{"compound": "gaseous Ir(Me-amd)", "system": "name: (N,N'-dimethylacetamidinato)iridium", "method": "ωB97X-D3(BJ)", "center-to-ligand Ir-N separation [Å]": 1.981, "N–Ir–N interatomic angle [degrees]": 65}
{"compound": "gaseous Ir(Me-amd)(cod)", "system": "name: (1,5-cyclooctadiene)(N,N'-dimethylacetamidinato)iridium", "method": "ωB97X-D3(BJ)", "center-to-ligand Ir-N separation [Å]": 2.090, "minimum center–ligand bond length r(Ir–C) [Å]": 2.086, "maximum centre-to-ligand Ir–C distance [Å]": 2.105, "N–Ir–N interatomic angle [degrees]": 63, "smallest N-Ir-cod angle [degrees]": 148, "largest N-Ir-cod angle [degrees]": 149}